Calculated properties

compound & space group & case & functional & effective mass of electrons [m_e] \\
\hline
Sc3InN4 & I4/mmm & - & PBEsol & 0.27 \\
cubic Cs$_3$AlF$_6$ & - & +1% strain applied along the [111] axis & r²SCAN & 0.44 \\